crystal & symmetry & case & method & remark & result \\
\hline
MnMgOSe & Pm & +2% biaxial strain in the (010) plane, other dimensions held & PET-OMat-S (machine-learned potential) & - & total energy per atom referenced to zero strain 6.939 meV atom⁻¹; direction-averaged in-plane stress σ_ip (positive for tension) 3.356 GPa \\
GeSi₂O₆ & C2 & +3% uniaxial strain along [100], other dimensions held & rigid-ion Morse (force field) & - & total energy per atom referenced to zero strain 2.887 meV atom⁻¹; σ_uniaxial (tensile > 0) 2.344 GPa \\
TiVSi₄ (titanium vanadium silicide) & F222 & +1% biaxial strain in the (100) plane & PET-OMAD-S (machine-learned potential) & - & total energy per atom referenced to zero strain 2.851 meV atom⁻¹; direction-averaged in-plane stress σ_ip (positive for tension) 3.498 GPa \\
MgZnHf₂O₆ (magnesium zinc hafnium oxide) & R3 & -1.6% biaxial strain in the (0001) plane & PET-OMAD-S (machine-learned potential) & - & total energy per atom referenced to zero strain 6.966 meV atom⁻¹; direction-averaged in-plane stress σ_ip (positive for tension) -6.144 GPa \\
CdHgZn₂S₄ (cadmium mercury zinc sulfide) & Cm & -3% biaxial strain in the (100) plane & Stillinger-Weber (force field) & - & total energy per atom referenced to zero strain 17.47 meV atom⁻¹; direction-averaged in-plane stress σ_ip (positive for tension) -3.954 GPa \\
MoAg & Cmmm & -2.4% biaxial strain in the (100) plane & PBEsol & doubtful & total energy per atom referenced to zero strain 2.324 meV atom⁻¹ \\
TiCo₆SiGe₅ & P6mm & -0.75% uniaxial strain along [0001] & SevenNet-l3i5 (machine-learned potential) & - & total energy per atom referenced to zero strain 0.670 meV atom⁻¹; σ_uniaxial (tensile > 0) -2.249 GPa \\
delafossite CuYO₂ & R3̄m & +0.5% uniaxial strain along [0001] & PBE & - & total energy per atom referenced to zero strain 0.253 meV atom⁻¹; σ_uniaxial (tensile > 0) 1.022 GPa \\
Ba₂ZrTiO₆ (barium zirconium titanium oxide) & Pmm2 & +1.6% uniaxial strain along [100] & PBEsol & - & total energy per atom referenced to zero strain 2.643 meV atom⁻¹; σ_uniaxial (tensile > 0) 3.928 GPa \\
Mn₂FeNi intermetallic & P4/mmm & -2.25% biaxial strain in the (100) plane & MEAM (force field) & - & total energy per atom referenced to zero strain -4.789 meV atom⁻¹; direction-averaged in-plane stress σ_ip (positive for tension) 3.617 GPa \\
ordered Si₀.₃₇₅Ge₀.₆₂₅ & Pm & -1% biaxial strain in the (010) plane & GFN1-xTB (tight binding) & - & total energy per atom referenced to zero strain 2.035 meV atom⁻¹; direction-averaged in-plane stress σ_ip (positive for tension) -1.407 GPa \\
Hg₂AsF & P6̄m2 & +0.75% biaxial strain in the (0001) plane & PBE & doubtful & total energy per atom referenced to zero strain 0.773 meV atom⁻¹ \\
ilmenite-type ZnGeO₃ & R3̄ & +1% biaxial strain in the (10-10) plane & PET-OMAD-S (machine-learned potential) & - & total energy per atom referenced to zero strain 1.698 meV atom⁻¹; direction-averaged in-plane stress σ_ip (positive for tension) 2.706 GPa \\
ZrTiO4 & I-4m2 & +1% uniaxial strain along [110], other dimensions held & SevenNet-l3i5 (machine-learned potential) & - & total energy per atom referenced to zero strain 1.006 meV atom⁻¹; σ_uniaxial (tensile > 0) 2.410 GPa \\
wurtzite InP & - & -0.8% uniaxial strain along [1-100] & SevenNet-l3i5 (machine-learned potential) & - & total energy per atom referenced to zero strain 0.499 meV atom⁻¹; σ_uniaxial (tensile > 0) -0.766 GPa \\
Ni₃Cu₃Sn₂ intermetallic & P6̄m2 & +3% shear strain between [11-20] and [1-100] & PET-OMAD-S (machine-learned potential) & - & total energy per atom referenced to zero strain 1.604 meV atom⁻¹; shearing stress 1.385 GPa \\